Calculated properties

[r²SCAN] Si on the Ti site at the (131) twin boundary in C54 TiSi2, one antisite atom per 0.73 nm², with a the shortest axis and c the longest (remark: not checked against measurements): segregation energy at the most stable site, relative to a substitutional site in bulk TiSi2 (negative = favorable segregation) = -1.22 eV